DFT-r2SCAN predicts that TiMnGe (P-62m) has a Mn quadrupolar coupling constant CQ (absolute value) of 9.76 MHz and a maximum manganese nuclear quadrupole resonance (NQR) frequency of 2.87 MHz.